Computed values

Q: What does rev-vdW-DF2 give for an ordered monolayer of the alcohol C10H5F17O (R-OH → RO* + ½ H2, R = 1H,1H,2H,2H-perfluorodecyl) on (111) face of bare copper (remark: this kind of calculation missed its lab check)?
A: The grafting density σ with minimum energy per molecule (σ = 2.6, 3.04 or 3.64) is 3.04 molecules/nm².